First-principles data

## ordered In₁.₅Al₀.₅O₃ [R3, No. 146], under biaxial strain of -1.2% in the (0001) plane
PBEsol results
lowest optical phonon at the zone centre (negative if imaginary): 133.5 cm⁻¹

## Hf₂GeO₆ [Immm, No. 71]
PBE results
electron effective mass: 0.53 electron masses

## TiSe₂ (titanium(IV) selenide), nanosheet, isotropic in-plane strain of -1%
GFN1-xTB (tight binding) results
density of states within about 0.2 eV of the Fermi level: 0.547 states/eV per atom
energy relative to the unstrained cell: 1.015 meV/atom
mean in-plane stress, positive in tension: -0.393 N/m

## Ba2InTaO6 [P4/mmm], -1.5% biaxial strain in the (110) plane
PBE results
calculated band gap: 0.5 eV

## CrFeCuIn [P4mm, No. 99], P = 8 GPa
PBEsol results
remark: not the ground state
volume: 13 Å³ per atom

## Al3GaSb2As2 [Fmm2], +0.8% biaxial strain in the (001) plane
HSE06@PBE results
calculated smallest direct gap: 1.063 eV

## Mg₅ZnO₆ [P2/m, No. 10], ε_[001] = -1.2%, uniaxial
SevenNet-l3i5 (machine-learned potential) results
volume: 10 Å³ per atom

## MnSe (manganese monoselenide) [R3̄m, No. 166], under biaxial strain of +1% in the (112̄0) plane
HSEsol results
calculated band gap: 2.0 eV
experiment: unstrained MnSe (NaCl type, Fm-3m): band gap = 2.5 eV

## ordered Mg₀.₂₅Zn₀.₇₅O [P3m1, No. 156], under biaxial strain of -2.4% in the (0001) plane
rigid-ion Morse (force field) results
energy relative to the unstrained cell: 8.099 meV/atom
mean in-plane stress, positive in tension: -4.791 GPa

## HfNbSi₂ [Pmc2₁, No. 26]
PET-OMAD-S (machine-learned potential) results
remark: without LO-TO splitting
highest zone-center phonon: 419 cm⁻¹

## rutile tin(IV) oxide, sheared by +2.4% between the [001] and [100] axes
LDA results
lowest optical phonon at the zone centre (negative if imaginary): 99.23 cm⁻¹

## Sc₂GeSiO₇ [Cm, No. 8]
SevenNet-l3i5 (machine-learned potential) results
bulk modulus: 147 GPa